With DFT-r2SCAN, we obtain for trigonal AgPd2Se3 in P-3m1 a main component V_zz of the EFG tensor at Ag of -2.32 ×10²¹ V/m², an electric field gradient asymmetry η at the silver nucleus of 0.00, a main component V_zz of the EFG tensor at Se of 10.1 ×10²¹ V/m² and an electric field gradient asymmetry η at the selenium nucleus of 0.81.